- C15H13N5O (P-1): DFT-HSE06 computed band gap 4.85 eV
- Y8ZnTe4Se3 (R-3m): DFT-HSE06 computed band gap 0.00 eV
- BaTeSe (C2): DFT-HSE06 computed band gap 1.23 eV
- RbOsHBr6 (P1): DFT-HSE06 computed band gap 1.54 eV